First-principles data

PBE0-D3(BJ) on r²SCAN+rVV10 geometries predicts that the reaction Ge-S + HBr → Ge-Br + H-S of one molecule with one Ge-S bond in amorphous phase of GeS$_{2}$ (at one 2.22 Å bond picked as typical, with the attacked Ge bonded to 4 S, and the leaving S to 2 Ge at an angle of 106° to the bond) (remark: the same calculation in r2SCAN+rVV10 missed its lab check on reaction energies; a learned potential made the glass) has an E(product) − E(empty glass) − E(free molecule) of 0.02 eV. r²SCAN+rVV10//rev-vdW-DF2 gives splitting of CH$_{2}$CCHC(CH)O* into CH$_{2}$CCHCO* + CH* on the mixed aluminum/ruthenium-terminated RuAl(110) surface (remark: not checked against measurements; the slab's lower magnetic state isn't used) an energy of reaction with all species adsorbed separately of -0.53 eV. PBE0-D3(BJ) on r²SCAN+rVV10 geometries gives the reaction Nb-O + HF → Nb-F + H-O of one molecule with one Nb-O bond in amorphous phase of Nb$_{2}$O$_{5}$ (at one 3.99 Å bond picked for a low transition state, with the attacked Nb bonded to 6 O, and the leaving O to 2 Nb at angles of 55° and 167° to the bond) (remark: the same calculation in r2SCAN+rVV10 missed its lab check on reaction energies; a learned potential made the glass; other bonds change too; the search is unsure in glasses with a metal; the molecule falls apart with no barrier; the attacked bond doesn't fully break; counted from a lower form of the glass) an E(product) − E(empty glass) − E(free molecule) of -1.35 eV. r²SCAN+rVV10 predicts that the reaction Y-O + NH3 → Y-NH2 + H-O of one molecule with one Y-O bond in amorphous phase of Y$_{2}$O$_{3}$ (at one 2.33 Å bond picked for a low product, with the attacked Y bonded to 7 O, and the leaving O to 4 Y at angles of 103°, 132° and 139° to the bond) (remark: this method missed its lab check on reaction energies; a learned potential made the glass; other bonds change too; the search is unsure in glasses with a metal; includes a lasting rearrangement of the glass) has an E(product) − E(empty glass) − E(free molecule) of -0.62 eV.